compound	symmetry	case	theory	remark	result	observed
In2Al5As6Sb	Cm	neutral As antisite on the In site (next to 1 As and 3 Sb), supercell size: 42 atoms	HSE	-	calculated widest band gap in the vicinity of the Fermi level 0.948 eV; calculated electronic gap between occupied and empty levels 0.948 eV	-
GaAl6As6Sb	R3m	-	TASK	-	calculated widest band gap in the vicinity of the Fermi level 1.092 eV; calculated electronic gap between occupied and empty levels 1.092 eV	-
ordered Mg0.25Cd0.375Zn0.375S	Pm	neutral Cd vacancy (site 1 of 3), supercell size: 32 atoms	HSE	-	calculated widest band gap in the vicinity of the Fermi level 2.181 eV; calculated electronic gap between occupied and empty levels 0.000 eV; net spin magnetisation per cell 2 μB; maximum spin magnetic moment on a single atom 0.366 μB	-
barium fluosilicate	Fm-3m	-	HSE	-	calculated widest band gap in the vicinity of the Fermi level 9.034 eV; calculated electronic gap between occupied and empty levels 9.034 eV	-
ilmenite cadmium metastannate	R-3	O-site C, substituted fraction x = 1/24	GGA-PBEsol	doubtful	calculated widest band gap in the vicinity of the Fermi level 0.302 eV	undoped CdSnO3 (ilmenite, R-3): band gap 3.07 eV
MgIn2SnAs4	I-42m	In-site Ge, substituted fraction x = 1/10	HSE	-	calculated widest band gap in the vicinity of the Fermi level 0.698 eV; calculated electronic gap between occupied and empty levels 0.000 eV	-
W2CrSe4Te2	P3m1	-	DD-RSH-CAM	not the ground state; doubtful	calculated widest band gap in the vicinity of the Fermi level 1.193 eV	-
Sc2BiSbTe6	P1	Te-site As (site 4 of 6), substituted fraction x = 1/18	HSE06+D3(BJ)	doubtful	calculated widest band gap in the vicinity of the Fermi level 0.487 eV	-
US2O9	P-1	O-site P (site 1 of 9), substituted fraction x = 1/18	r²SCAN0	doubtful	calculated widest band gap in the vicinity of the Fermi level 3.297 eV	-
orthorhombic barium metatitanate	-	Ti-site Ir, substituted fraction x = 1/6	HISS	doubtful	calculated widest band gap in the vicinity of the Fermi level 2.294 eV	undoped BaTiO3 (P4mm): band gap 3.05 eV (approximate value)
ScCuSe2	P2/m	Se-site Te (next to 2 Cu and 3 Sc), substituted fraction x = 1/16	GW (G0W0@r²SCAN)	-	calculated widest band gap in the vicinity of the Fermi level 0.996 eV; calculated electronic gap between occupied and empty levels 0.996 eV	-
Mn3WO6	R-3	W-site Ta (site 1 of 2), substituted fraction x = 1/4	GGA-PBEsol	not the ground state	calculated widest band gap in the vicinity of the Fermi level 0.258 eV; calculated electronic gap between occupied and empty levels 0.000 eV	-
Rb2PdSSe	Cmc21	-	r²SCAN+D3(BJ)-ATM	-	calculated widest band gap in the vicinity of the Fermi level 1.261 eV; calculated electronic gap between occupied and empty levels 1.261 eV	-
Fr2RbGaF6	Fm-3m	neutral F vacancy, supercell size: 30 atoms	HSE	-	calculated widest band gap in the vicinity of the Fermi level 5.046 eV; calculated electronic gap between occupied and empty levels 1.527 eV; net spin magnetisation per cell 1 μB; maximum spin magnetic moment on a single atom 0.135 μB	-
hexagonal GeSb4Te7	P-3m1	B substituting for Sb (site 2 of 2), 1 in 12	r²SCANh	-	calculated widest band gap in the vicinity of the Fermi level 0.575 eV; calculated electronic gap between occupied and empty levels 0.575 eV	GeSb4Te7 (amorphous): optical gap 0.5 eV (film, optical transmission)
platinum triiodide	C2/c	-	HSE	-	calculated widest band gap in the vicinity of the Fermi level 1.041 eV; calculated electronic gap between occupied and empty levels 1.041 eV	-
NaICl2	R-3m	neutral Cl vacancy, supercell size: 28 atoms	SCAN+rVV10	-	calculated widest band gap in the vicinity of the Fermi level 1.797 eV; calculated electronic gap between occupied and empty levels 0.000 eV	-
Pb2AlTaO6	Fm-3m	Al-site Ti, substituted fraction x = 1/4	HSEsol	doubtful: the moment doesn't fit the electron count, so bands are partly filled on this k-mesh	calculated widest band gap in the vicinity of the Fermi level 3.237 eV; calculated electronic gap between occupied and empty levels 0.000 eV; net spin magnetisation per cell 0.750 μB; maximum spin magnetic moment on a single atom 0.345 μB	-
Ga2Al3N2P3	P1	-	r²SCAN	-	calculated widest band gap in the vicinity of the Fermi level 0.404 eV; calculated electronic gap between occupied and empty levels 0.404 eV	-
ordered Ge0.9Si0.1	Cm	-	GGA-PBEsol	-	calculated widest band gap in the vicinity of the Fermi level 0.213 eV; calculated electronic gap between occupied and empty levels 0.213 eV	-
CrPO5	-	isolated sheet	HSE12s	-	calculated widest band gap in the vicinity of the Fermi level 4.150 eV; calculated electronic gap between occupied and empty levels 4.150 eV; maximum spin magnetic moment on a single atom 1.067 μB	-
ordered Sc0.5In0.375Al0.125N	Pmm2	neutral In vacancy (site 2 of 2), supercell size: 32 atoms	HSE	-	calculated widest band gap in the vicinity of the Fermi level 1.286 eV; calculated electronic gap between occupied and empty levels 0.000 eV	-
La3YSc2O9	Cm	O-site F (site 3 of 9), substituted fraction x = 1/27	r²SCAN	-	calculated widest band gap in the vicinity of the Fermi level 3.641 eV; calculated electronic gap between occupied and empty levels 0.000 eV	-
CdIn2S2Se2	C2	-	HSE	-	calculated widest band gap in the vicinity of the Fermi level 2.142 eV; calculated electronic gap between occupied and empty levels 2.142 eV	CdIn2S2Se2 (phase not stated): band gap 1.95 eV (298 K)